Calculated properties

ωB97X-D3(BJ) predicts that the gas-phase reaction between NbCl5 and SiCl2 yielding the insertion product Nb(SiCl3)Cl4 has a Hirshfeld charge at the Nb center of the product of 0.61 e and a Hirshfeld charge at the Si center of the product of 0.18 e. ωB97X-D3(BJ) gives the gas-phase reaction between NbF5 and SiCl2 yielding the insertion product Nb(SiCl2F)F4 a Hirshfeld charge at the Nb center of the product of 0.96 e and a Hirshfeld charge at the Si center of the product of 0.27 e.